{"formula": "orthorhombic CaSnSr", "sg": "#62", "case": "(102) facet", "xc": "r2SCAN", "E_surf [J/m^2]": 0.73}